- rhombohedral Pt3ZnMgSi [R3m, #160]: r2SCAN+D3(BJ) energy of formation -0.68 eV per atom
- Zn3S2Te [P63mc]: GGA-PBEsol energy of formation -0.61 eV per atom
- orthorhombic CuAgPdSe4 [Imma, #74]: HSE06 (remark: doubtful: it includes the strain energy of another functional's geometry) energy of formation -0.13 eV per atom
- LaPt4Ag [F-43m]: r²SCAN energy of formation -0.80 eV per atom
- Ni3Cu2Zn3 [Immm]: PET-OMat-S (machine-learned potential) energy of formation -0.16 eV per atom
- rhombohedral Al3Ga5As8 [R3m, #160]: PBEsol+D3 (remark: doubtful: it includes the strain energy of another functional's geometry) energy of formation -0.37 eV per atom
- monoclinic In2PtPdLa2N2 [P21/m, #11]: r²SCAN energy of formation -0.91 eV per atom
- trigonal Hg2Cd2Se3Te [P3m1, #156]: PET-MAD-S 1.6 (machine-learned potential) energy of formation -0.46 eV per atom
- monoclinic Bi2Na2O2SSe [Cm, #8]: GGA-PBEsol (remark: doubtful: it relaxed to a cell whose proportions differ from the given one's by over 8%) energy of formation -0.96 eV per atom
- tetragonal Au9MnTi2 [P4/mmm, #123]: optPBE-vdW energy of formation -0.09 eV per atom
- tetragonal Sn2ZnSe3 [I4/mmm, #139]: HSE06 (remark: doubtful: it includes the strain energy of another functional's geometry) energy of formation -0.41 eV per atom
- Cu2MnGeS4 [I-42m]: WC (remark: doubtful: it includes the strain energy of another functional's geometry) energy of formation -0.40 eV per atom